DFT results

Formula, Symmetry, Case, Method, Remark, Result
gas-phase addition Ta((CH3)3CN)(N(CH3)2)3 + SiH4 → TaH(SiH3NC(CH3)3)(N(CH3)2)3, -, -, r2SCAN-D4//ωB97X-D3(BJ), not checked against measurements, "ΔH‡ (298 K, singlet path, vs. separated reactants) 35.7 kJ mol⁻¹"
the gas-phase dissociative electron attachment e⁻ + AcOEt → CH3C(O)OCH2 + CH3⁻, -, parent molecule: ethyl acetate, PBE0-D3(BJ)//ωB97X-D3(BJ), not checked against measurements; a structure keeps a stray imaginary mode, 0 K thermochemical limit for the reaction 3.74 eV
amorphous InGaZnO_x (In/Ga/Zn molar ratio 2/3/1), -, "In atom (bonded to 5 O and 1 H; to 5 O without the defect; 2.06 Å from the defect) at interstitial H (charge -1; as H on metal; nearest metals In at 1.8 Å, In at 2.1 Å, Ga at 2.9 Å, In at 3.0 Å and Ga at 3.4 Å)", HSE06 on r2SCAN geometries, "such values missed their lab check, which had only other elements; a learned potential made the glass; usually not the lowest form at this charge", ¹¹⁵In nuclear quadrupole coupling constant (C_Q) -253 MHz
fragmentation of adsorbed CH₂NH₂ into CH₂ and NH₂ adspecies on Si-terminated Mo₃Si(110), -, -, harmonic transition-state theory on r2SCAN+rVV10//rev-vdW-DF2, the same calculation in rev-vdW-DF2 missed its lab check on barriers, "log₁₀ of the forward rate constant kf (s⁻¹) at 200 °C 0.6; log₁₀ of the forward rate constant kf (s⁻¹) at 300 °C 2.9; log₁₀ of the forward rate constant kf (s⁻¹) at 400 °C 4.5; common logarithm of the rate constant of the back reaction in s⁻¹ per site, at 300 °C and unit coverages 0.0"
isolated system of one neutral zirconium atom and one neutral bismuth atom, -, "lowest-energy state found, with respect to the isolated atoms", scalar-relativistic ωB97M-V, "not checked against measurements; lacks spin-orbit coupling, which matters here", E_int at R = 1.8 Å 12.39 eV; E_int at R = 2 Å 4.027 eV; E_int at R = 2.2 Å 0.061 eV; E_int at R = 2.4 Å -1.435 eV
single Al vacancy at the mixed Al/Hf-terminated HfAl(111) surface (CrB type), -, "bulk-truncated surface, most stable termination", DFT-PBEsol, the same calculation in r2SCAN missed its lab check on pure metals' adatoms; the path runs obliquely to this direction, "migration energy along [10-1] 1.68 eV; Q∥ (E_f + Em) for diffusion parallel to [10-1], stoichiometric crystal at 300 °C 2.61 eV; activation energy for migration across [10-1] 1.68 eV; ΔEf + ΔEm for diffusive transport perpendicular to [10-1], stoichiometric crystal at 300 °C 2.61 eV"
interstitial Cl in amorphous In-Ga oxide (In:Ga = 2:1), -, "charge -1, as a chloride ion, with Cl bonded to In at 2.54 Å, In at 2.66 Å, In at 2.68 Å", DFT-r2SCAN, a learned potential made the glass, highest harmonic wavenumber of the defect with the host atoms frozen 294 1/cm; net atomic charge of that Cl from Bader analysis -0.65 e
"free-standing HfO₂ slab (parent phase: polar orthorhombic Pca21, orientation: (011), cation layers: 8)", -, "polar axis along c, 3 O per surface replaced by 2 F each, per 37 Å² cell", r2SCAN+rVV10, not checked against measurements, interlayer relaxation between cation layers 7 and 8 relative to the bulk (numbered from the positive polar surface) -5.8 %
methylated a-SiO₂ (SiOCH model) with 2.8 Si-CH₃ and 1.4 OH per nm², -, "reaction O-H* + RuO4 → O-RuO3(OH)*, in-plane cell area 1.45 nm²", optB88-vdW//r2SCAN+rVV10, not checked against measurements; one patch of a glass that a learned potential made; the slab may have a lower form, energy of the adsorbed products relative to the separated reactants 0.52 eV
I⁺ fragment ion production via e⁻ + SnFI₃ → SnFI₂ + I⁺ + 2e⁻ in the gas phase, -, -, CCSD(T)//ωB97X-D3(BJ), not checked against measurements, 0 K thermochemical limit for the reaction 12.58 eV
antipolar orthorhombic (Pbca) Hf0.5Zr0.5O2 with Si on 6.25% of the cation sites, -, "clamped to the polar phase's (111) plane at -3% biaxial strain, in its own lowest orientation, one quasi-random Hf15Zr15Si2O64 cell", r2SCAN+rVV10, -, "effective coordination of O atoms 3.2; d_mean(O), bond length 2.081 Å"
HCHO adsorbed on the (10-12) facet of TaSi₂ with Si as the terminating layer, -, -, optB88-vdW//rev-vdW-DF2, the same calculation in rev-vdW-DF2 missed its lab check; the surface itself rearranges, "adsorption energy E_ads (negative = bound) -2.04 eV; formation energy (gas-phase references: CH₄, H₂O, H₂) 0.22 eV"
clean (100) surface of TiN, -, "reaction MoCl5 → MoCl4* + Cl* at a full inhibitor layer of hexafluoroacetylacetone (enol) (bound by Hhfac → C5HO2F6* + ½ H2; 2.8 per nm²), 1.78 nm² supercell, gas pressure 10 Pa", transition-state theory on optB88-vdW//r2SCAN+rVV10, "not checked against measurements; an unconfirmed saddle; the adsorbed precursor is ionized, so this holds only at about one per cell; with estimated vibrations", "Arrhenius parameter Ea for the rate constant from the adsorbed state at 400 °C 1.26 eV; log10 of the surface reaction rate constant relative to the adsorbed state, k in s⁻¹, T = 400 °C 1.3; log10 of the site-normalised forward rate (s⁻¹) at 400 °C, reverse step neglected -6.4"
an isolated pair of neutral Mg and Ni atoms, -, "lowest electronic state found, relative to the separate atoms", scalar-relativistic LDA, not checked against measurements, E_int at R = 0.15 Å 11270.4 eV; E_int at R = 0.2 Å 6437.5 eV; E_int at R = 0.25 Å 4101.3 eV; E_int at R = 0.3 Å 2698.5 eV; E_int at R = 0.35 Å 1811.7 eV; E_int at R = 0.4 Å 1255.6 eV
polar orthorhombic (Pca21) ZrO2 with Ba on 6.25% of the cation sites and compensating vacancies on 3.12% of the O sites, -, "(111) film at 0% biaxial strain, one quasi-random Zr30Ba2O62 cell, single domain, axis 1 the long one and 3 along the polarization as counted from fluorite", DFT-r2SCAN, not checked against measurements, piezoelectric tensor component e33 -1.57 C/m2; piezoelectric tensor component e31 -1.88 C/m2; piezoelectric tensor component e32 -2.38 C/m2; piezoelectric tensor component e15 -0.46 C/m2; piezoelectric tensor component e24 0.50 C/m2
"CoCp(CO)2 adsorbed on 4H-SiC(0001), with one OH on each top Si atom", -, "molecular adsorption, coverage 1.02 nm⁻²", HSE06-D3//r2SCAN+rVV10, not checked against measurements; an idealized termination, adsorption energy (negative if bound) -0.57 eV
CaCdGe, P-62m, r2SCAN structure, HSE06 + Boltzmann transport with a constant mean free path, "not checked against measurements; its Fermi surface is small, so slight doping could change this greatly; this method found a gap on its coarse mesh, which may be false", "orbital contribution to the transverse MR ratio (3-axis avg., B·λ = 100 T·nm) 5.2 %; orbital contribution to the transverse MR ratio (3-axis avg., B·λ = 1000 T·nm) 310 %; longitudinal orbital MR ratio [ρ(B) − ρ(0)]/ρ(0) at Bℓ = 100 T nm, three-axis mean 1.4 %; longitudinal orbital MR ratio [ρ(B) − ρ(0)]/ρ(0) at Bℓ = 1000 T nm, three-axis mean 16 %"
HI* + F* -> HF* + I* step on the Ru(0001) slab, -, -, harmonic transition-state theory on rev-vdW-DF2, this method missed its lab check on barriers; a lower minimum lies just before the saddle, "log10 of the site-normalized forward rate constant in s⁻¹ at unit coverages, 200 °C 13.0; log10 of the site-normalized forward rate constant in s⁻¹ at unit coverages, 300 °C 13.1; log10 of the site-normalized forward rate constant in s⁻¹ at unit coverages, 400 °C 13.1"
hexagonal N1 Ta1, "P-6m2, #187", "randomly distributed substitutional H on N sites, defect-to-lattice-site ratio 11.8:100, corresponding to 24% of the nitrogen positions", DFT-PBEsol, many defects may have changed form on relaxing; not fully relaxed, typical dNN(H–H) 2.34 Å; typical nearest-neighbor distance from H to N 2.63 Å; typical nearest-neighbor distance from H to Ta 1.99 Å; typical dNN(N–N) 2.86 Å; typical nearest-neighbor distance from N to Ta 2.19 Å; typical dNN(Ta–Ta) 2.85 Å
gaseous RhBr3, -, -, PBE0-D3(BJ), a ground state's spin is unsure, interatomic distance between the central rhodium atom and the bromine atom of the ligand 2.287 Å; intrinsic atomic orbital charge on the central Rh 0.60 e; QTAIM charge on the central Rh 0.65 e
isolated system of one neutral scandium atom and one neutral zinc atom, -, "lowest state found, impact parameter b = 0, vs. Ecm", scalar-relativistic MP2, not checked against measurements, classical turning point at 1000 eV 0.519 Å; classical turning point at 3000 eV 0.3538 Å
bare Cu(111), -, "tetrakis(dimethylamido)hafnium adsorbed on a full inhibitor layer of (dimethylamino)dimethyl(octyl)silane (bound by SiMe2(nOct)(NMe2) → SiC12H28N* + ½ H2; 1.3 per nm²), 1.48 nm² cell", rev-vdW-DF2//r2SCAN+rVV10, not checked against measurements, "adsorption energy of the intact molecule, negative when bound -0.68 eV"
Heusler Ni₂TiGa, -, at the r2SCAN equilibrium geometry, r2SCAN + Boltzmann transport with a constant mean free path, not checked against measurements; the lattice has imaginary phonons at 295 K in one or more functionals, "orbital contribution to the transverse MR ratio (3-axis avg., B·λ = 100 T·nm) 1.2 %; orbital contribution to the transverse MR ratio (3-axis avg., B·λ = 1000 T·nm) 36 %; longitudinal orbital MR ratio [ρ(B) − ρ(0)]/ρ(0) at Bℓ = 100 T nm, three-axis mean 0.85 %; longitudinal orbital MR ratio [ρ(B) − ρ(0)]/ρ(0) at Bℓ = 1000 T nm, three-axis mean 13 %"
gaseous BCl2(PH3), -, name: dichloro(phosphine)boron, binary-encounter-Bethe (BEB) theory on Hartree-Fock orbitals with an ωB97M-V threshold, not checked against measurements, ionization rate constant Kiz for Maxwellian electrons at Te = 2 eV 9e-16 m³/s; ionization rate constant Kiz for Maxwellian electrons at Te = 3 eV 4.6e-15 m³/s; ionization rate constant Kiz for Maxwellian electrons at Te = 5 eV 2.2e-14 m³/s; ionization rate constant Kiz for Maxwellian electrons at Te = 10 eV 1e-13 m³/s